When In2O2Te in I4/mmm is calculated with MACE-MPA-0 (machine-learned potential), the formation energy is -1.03 eV/atom. We ran PBEsol on MgTaNbO6 in P-42_1m (ε = -2.4% along [001], all other strain components zero) and found that its lowest optical phonon at the zone centre (negative if imaginary) is -39.24 cm⁻¹, its mean electronic relative permittivity is 5.504, its long-wavelength refractive index (mean over directions) is 2.346 and its birefringence (extraordinary less ordinary index) is 0.094. We ran LDA on ordered Ge0.5Sn0.5N in R-3m (at a pressure of 7.5 GPa) and found that its theoretical band gap is 0.00 eV. We ran LDA on CoNiCu in P3m1 (+0.75% biaxial strain in the (10-10) plane) and found that its lattice constant c is 6.071 Å, its density is 9.639 g/cm³, its mean distance to the nearest neighbour is 2.411 Å, its shortest distance from Ni to its first shell of neighbours is 2.402 Å, its longest distance from Ni to its first shell of neighbours is 2.496 Å and its strain normal to the (10-10) plane is -0.605 %. When ordered Ge0.5Si2.5N4 in Pm ((001)-plane biaxial strain: +3%, cell clamped out of plane) is calculated with PBEsol, the theoretical band gap is 3.41 eV. We ran PET-OMat-S (machine-learned potential) on tetragonal rutile VO2 (remark: doubtful: it relaxed to a cell whose proportions differ from the given one's by over 8%) and found that its elastic constant C44 is 116.8 GPa and its Poisson's ratio (Hill average) is 0.286. When WSSe in Cm (+3% uniaxial strain along [010]) is calculated with PET-OMAD-S+D3(BJ) (machine-learned potential), the volume is 18.0 Å³/atom. We ran PBE+U on FeI2O6 in P2_1 and found that its largest spin moment on one atom is 3.750 μB.